Simulation summary

- BaCaHf<sub>2</sub>O<sub>6</sub> (P4mm), 67% unlike-species pairs, P4mm ordering: MACE-MPA-0 (machine-learned potential) volume 14.5 Å³/atom
- NaMnO2 (C2/m), on the lattice of NaNiO2: r2SCAN mean nearest-neighbour (NN) spacing 2.006 Å, average of the 6 shortest interatomic distances from the Mn site 2.027 Å
- SnGe<sub>2</sub>C<sub>3</sub> (Imm2): PET-MAD-S 1.6 (machine-learned potential) Debye temperature Θ<sub>D</sub> from the average sound velocity 622.2 K
- sigma-Ta<sub>2</sub>Al (P4<sub>2</sub>/mnm), at a pressure of 7.5 GPa: PBEsol near-Fermi-level density of states (DOS, window half-width ≈ 0.4 eV) 0.602 states/eV per atom
- SnHg<sub>3</sub>S<sub>4</sub> (P4/mmm): rev-vdW-DF2 near-Fermi-level density of states (DOS, window half-width ≈ 0.2 eV) 0.262 states/eV per atom
- RuPdNi2Si4 (Pm), +1.5% uniaxial strain along [010]: PET-OMAD-S (machine-learned potential) strain energy 0.807 meV atom⁻¹, axial stress under uniaxial loading (tensile positive) 1.261 GPa
- PbSnS2 (R-3m), +0.5% biaxial strain in the (11-20) plane: LDA strain energy 0.449 meV atom⁻¹, ⟨σ<sub>∥</sub>⟩ (tension positive) 0.602 GPa
- PbGeSi4N8 (Pm): GFN1-xTB (tight binding) directionally averaged hole effective mass (harmonic mean) 1.599 mₑ
- CaMnInF<sub>7</sub> (C2/c): PBE+U max. atomic spin moment m<sub>s</sub> 4.670 μB
- InGe2SbS5, sheet, +2.4% biaxial strain in its plane: r2SCAN (remark: doubtful) EA 4.86 eV
- VWGe<sub>2</sub>Si<sub>2</sub> (P4/mmm), (001) biaxial strain, ε = +1%: PBEsol near-Fermi-level density of states (DOS, window half-width ≈ 0.2 eV) 0.352 states/eV per atom, strain energy 3.146 meV atom⁻¹, ⟨σ<sub>∥</sub>⟩ (tension positive) 3.960 GPa
- Sr<sub>2</sub>ZnMnAs<sub>3</sub> (C2/m): PBE E<sub>f</sub> -0.73 eV per atom